zinc blende ZnS(110), unpassivated, etch step SF6(g) → F and SF5, at the surface (SF6 breaking its S-F bond), surface area of 1.22 nm² per cell by r²SCAN+rVV10 => ΔZPE of adsorption before reaction 0.01 eV
pristine monoclinic HfO₂(001), etch step SOCl2(g) → Cl (on 2 Hf) + SOCl (on 2 Hf and 1 O), with the surface's Hf-O parted (SOCl2 breaking its S-Cl bond), surface area of 1.06 nm² per cell by r²SCAN+rVV10 (remark: the surface is metastable, as it has a lower form) => ΔZPE of adsorption before reaction 0.04 eV, zero-point energy correction to the reaction energy, from separated reactants to product 0.07 eV
clean AlN(000-1)-2×2 with Al adatoms, reaction SiH2Cl2(g) → SiH2Cl* + Cl* (dissociative adsorption; SiH2Cl goes to the N rest atom and Cl to the Al adatom) at an adatom and the nearest rest atom (bare Al and bare N), 1.00 nm² cell by r²SCAN+rVV10 => zero-point correction to E_ads before reaction 0.02 eV, zero-point energy correction to the reaction energy from the separated reactants to the product 0.03 eV
clean (0001) facet of α-phase Al₂O₃, reaction Si2Cl6 → SiCl3* + SiCl3* (dissociative adsorption; SiCl3 = trichlorosilyl), A = 1.37 nm² per surface cell by r²SCAN+rVV10 => zero-point correction to E_ads before reaction 0.02 eV, zero-point energy correction to the reaction energy from the separated reactants to the product 0.00 eV
C(100)-(2×1):H diamond, singly H-terminated dimer atoms, etch step Cl2(g) → 2 Cl (near the surface, with no covalent bond to it), with none of the surface's bonds parted (the first reaction of Cl2 near the C-C dimer bond of (*C)2(*CH)CH), surface area of 1.01 nm² per cell by r²SCAN+rVV10 => ΔZPE of adsorption before reaction 0.01 eV
Ge(111) with one H on each top Ge atom, etch step (*Ge)GeCl3 + H(g) → *Ge• + GeHCl3(g) (H• breaking the last Ge-Ge back bond), surface area of 1.25 nm² per cell by r²SCAN+rVV10 => ΔZPE of adsorption before reaction 0.03 eV
bare β-Ga2O3(010), ligand transfer O* + Hacnac → O-H* + acnac* (acnac = 4-iminopent-2-en-2-olate), which hands acnac to a top Ga atom (originally bonded to 3 O), 1.37 nm² cell by r²SCAN+rVV10 (remark: the surface is metastable, as it has a lower form) => ΔZPE of adsorption before reaction 0.05 eV, zero-point energy correction to the reaction energy, from separated reactants to product 0.02 eV
bare rutile TiO2(110), etch step SF6(g) → F (on 1 Ti) + SF5 (on 1 O) (SF6 breaking its S-F bond), 1.15 nm² cell by r²SCAN+rVV10 (remark: sensitive to the slab's thickness) => ΔZPE of adsorption before reaction 0.02 eV, zero-point energy correction to the reaction energy, from separated reactants to product 0.01 eV
bare Co(0001), etch step CH3Cl(g) → CH3 (on 3 Co) + Cl (on 3 Co) (CH3Cl breaking its C-Cl bond), 0.84 nm² cell by r²SCAN+rVV10 => ΔZPE of adsorption before reaction 0.03 eV, zero-point energy correction to the reaction energy, from separated reactants to product -0.07 eV
α-cristobalite SiO2(101) with 4.9 single silanols per nm², reaction O-SiH(NMe2)2* + OH → O-SiH(NMe2)(NMeCH2)* + H2O (hydrogen abstraction by a radical; following O-H* + SiH(NMe2)3 → O-SiH(NMe2)2* + HNMe2; the grafted Si is bonded to one O of the surface), 1.63 nm² cell by r²SCAN+rVV10 (remark: an electron probably moves, or a bond changes, on adsorption; the surface has already gained unpaired spins) => zero-point correction to the adsorption energy of the unreacted molecule 0.17 eV
amorphous Ta₂O₅ with a surface OH density of 4.7 nm⁻², etch step *Ta + *OH + HF(g) → *Ta-F + H2O(g) (HF turning OH into H2O), before the step the site Ta has bonds to O of 1.90, 1.90, 1.90, 2.04, 2.09 and 2.10 Å, 1.27 nm² slab cell by r²SCAN+rVV10 (remark: one patch of a glass that a learned potential made; other bonds change too; the surface is metastable, as it has a lower form) => ΔZPE for reactant adsorption 0.1 eV
otherwise H-covered Si(001)-2×1, reaction AsCl3(g) → AsCl2* + Cl* (dissociative adsorption) at neighbouring atoms of two dimers in one row (bare Si and bare Si), 2.36 nm² cell by r²SCAN+rVV10 => zero-point correction to E_ads before reaction 0.01 eV, zero-point energy correction to the reaction energy from the separated reactants to the product 0.04 eV